Computed values

LDA gives NbMo2CrN4 in P3m1 (4% unlike-species pairs, P3m1 ordering) (remark: doubtful: it includes the strain energy of another functional's geometry) a ΔE relative to the P3m1 ordered structure (9% unlike pairs) of -2.812 meV per atom.